Formula, Space group, Case, Functional, Remark, Substitution energy E_sub [eV]
cubic BaSnO3, Pm-3m, "Se substituting for Sn, 1 in 8", GAM, doubtful: it includes the strain energy of another functional's geometry, 3.6